DFT results

Formula	Symmetry	Case	Theory	Average outward movement of the atoms coordinating the defect site [Å]	Largest host-atom relaxation distance [Å]
Ni-In-Sn compound Ni<sub>6</sub>InSn	P4/mmm, tetragonal	V<sub>Ni</sub><sup>×</sup> center (next to 4 In and 8 Ni), periodic cell with 32 atoms	PBEsol	-0.004	0.118
Ga<sub>6</sub>AlN<sub>3</sub>P<sub>4</sub>	R3m, rhombohedral	V<sub>N</sub><sup>×</sup> center (site 2 of 3), periodic cell with 56 atoms	r²SCAN	-0.015	0.349
Nb-Rh-Ni compound NbRhNi<sub>4</sub>	F-43m, cubic	V<sub>Nb</sub><sup>×</sup> center, periodic cell with 24 atoms	r²SCAN	0.006	0.028
ScGeSbSe<sub>4</sub>	R3m, rhombohedral	V<sub>Se</sub><sup>×</sup> center (next to 3 Ge), periodic cell with 28 atoms	r²SCAN+rVV10	-0.129	0.132